Simulation summary

[r²SCAN+D3(BJ)-ATM] GeAs2 (Pbam), sheet, 2 layers: calculated minimum direct energy gap = 1.134 eV [measured: bulk GeAs2 (orthorhombic GeAs2 type, Pbam): band gap 1.06 eV]
[PBEsol] Cs2ReFBr5 (I4mm), (100) surface, 14.9 Å film (remark: not the ground state): net spin moment = 0.33 μB per atom